Simulation summary

Ti3ZrO in Pm-3m | MACE-MPA-0 (machine-learned potential) | volume 15 Å³/atom